{"compound": "CGaTaV", "space_group": "P6_3mc, #186", "method": "r²SCAN", "L* value": 74, "a*": -2, "CIELAB b*": -3, "C*": 3}
{"compound": "CdO6Sr2W", "space_group": "P2_1/c, #14", "method": "r²SCAN", "bulk modulus [GPa]": 137}
{"compound": "BaO5PdTb2", "space_group": "P4/mbm, #127", "method": "HSE", "remark": "4f levels left out", "computed minimum direct band gap [eV]": 4.06}
{"compound": "Cu2Ga3Ti", "space_group": "Cmmm, #65", "method": "r²SCAN", "interband part of Im ε(ω) at a photon energy of 0.5 eV": 36, "interband part of Im ε(ω) at a photon energy of 0.75 eV": 21, "interband part of Im ε(ω) at a photon energy of 1 eV": 22, "interband part of Im ε(ω) at a photon energy of 1.25 eV": 24, "interband part of Im ε(ω) at a photon energy of 1.5 eV": 18, "interband part of Im ε(ω) at a photon energy of 2 eV": 21}
{"compound": "NiPd6Sb", "space_group": "C2/m, #12", "system": "Sb-121 Moessbauer spectrometry", "method": "r²SCAN", "isomer shift (IS) at the Sb site relative to InSb [mm/s]": 1.69, "antimony nuclear quadrupole coupling e²Qq [mm/s]": 3.26, "antimony electric field gradient (Vzz) [×10²¹ V/m²]": -7.43, "quadrupole asymmetry parameter for antimony": 0.05}
{"compound": "AgCu2Mg3Y3", "space_group": "P-62m, #189", "method": "r²SCAN", "interband part of Im ε(ω) at a photon energy of 3 eV": 8.6, "interband part of Im ε(ω) at a photon energy of 5 eV": 6.0}
{"compound": "Sr3IrGa3", "space_group": "C2/m", "method": "r²SCAN", "computed band gap in the presence of spin-orbit coupling [eV]": 0.00}
{"compound": "Pd13Te2", "space_group": "P-1, #2", "method": "r²SCAN", "Pd–Te nearest-neighbor distance [angstrom]": 2.66, "Pd–Pd nearest-neighbor distance [angstrom]": 2.76}
{"compound": "AgCuO4Pb", "space_group": "Imma, #74", "method": "HSE", "computed electronic band gap [eV]": 0.85}
{"compound": "CrF5Pb", "space_group": "C2/c, #15", "method": "r2SCAN+U", "net magnetic moment μ [Bohr magnetons per atom]": 0.00}
{"compound": "AuBaBi3", "space_group": "Pmn2_1, #31", "method": "r2SCAN+rVV10", "hyperbolic bandwidth [eV]": 0.00, "mean interband ε″ (800–2500 nm)": 33}
{"compound": "F12MnTa2", "space_group": "P-1, #2", "method": "r2SCAN+U+rVV10", "rate of change of the band gap with pressure [meV/GPa]": -104, "computed dE_g/d ln V [eV]": 2.23, "computed direct band gap deformation potential ∂Eg,dir/∂ln V [eV]": 2.49, "log-log slope of magnetic moment versus volume": 0.00, "bulk modulus (K) [GPa]": 21.5}
{"compound": "AuSe2SrTeY", "space_group": "Cmcm, #63", "method": "r2SCAN+rVV10", "hole eff. mass (a direction) [m₀]": 0.21, "hole mass parallel to the c-axis [m₀]": 0.94, "b-axis hole effective mass [m₀]": 7.7}
{"compound": "N3Na4Ta", "space_group": "Ibca, #73", "method": "r²SCAN", "formation energy per atom [eV/atom]": -0.63}
{"compound": "gordonite (MgAl2(PO4)2(OH)2·8H2O)", "method": "HSE", "computed minimum direct band gap [eV]": 7.06, "computed band gap in the presence of spin-orbit coupling [eV]": 7.00}
{"compound": "Co3Ni2O16Te3", "space_group": "Cm, #8", "method": "HSE", "computed electronic band gap [eV]": 1.20}
{"compound": "Co4Ni3V2", "space_group": "C2/m, #12", "method": "r²SCAN", "log-log slope of magnetic moment versus volume": 1.79, "bulk modulus (K) [GPa]": 198}
{"compound": "O7P2Sb", "space_group": "Pna2_1, #33", "method": "r²SCAN", "me* [m₀]": 1.60}
{"compound": "Cu4Ni3Zn2", "space_group": "C2/m, #12", "method": "r²SCAN", "remark": "metallic, and in good metals electrons carry most of the heat", "K/μ": 2.86, "compressional wave velocity [km s⁻¹]": 5.27, "shear wave velocity [km s⁻¹]": 2.57, "average sound speed v_avg [km s⁻¹]": 2.89, "ΘD [K]": 383, "minimum lattice thermal conductivity κ_min [W m-1 K-1]": 1.1}
{"compound": "GeNa2S5Zr", "space_group": "Cmc2_1, #36", "method": "r²SCAN", "Zr 4d orbital occupancy per atom": 2.6, "Ge 4s orbital occupancy per atom": 1.2, "centre of gravity of the occupied Ge 4s states with respect to the top of the valence band [eV]": -10.04, "Ge 4p orbital occupancy per atom": 2.2, "S 3p orbital occupancy per atom": 4.7, "centre of gravity of the occupied S 3p states with respect to the top of the valence band [eV]": -2.04}
{"compound": "Ta2NiRh", "space_group": "I4/mmm", "method": "r²SCAN", "σ_abs/V for a small spherical nanoparticle in water at λ = 400–700 nm [μm²/μm³]": 13, "σ_abs/V for a small spherical nanoparticle in water at λ = 700–1350 nm [μm²/μm³]": 4.2}
{"compound": "B6Cr2Ni3", "space_group": "Amm2, #38", "method": "r²SCAN", "elastic constant C44 [GPa]": 162, "elastic constant C55 [GPa]": 162, "elastic constant C66 [GPa]": 163}
{"compound": "Ir6MnRh", "space_group": "P4/mmm, #123", "method": "r2SCAN with spin–orbit coupling", "local orbital moment on Mn for spin quantisation along the c axis [Bohr magnetons]": 0.080, "orbital magnetic moment of manganese with spins along the a axis [Bohr magnetons]": 0.099}
{"compound": "I3RhTe6", "space_group": "R-3c, #167", "method": "r2SCAN+rVV10", "ab-plane hole mass [m₀]": 0.94, "hole mass parallel to the c-axis [m₀]": 0.27}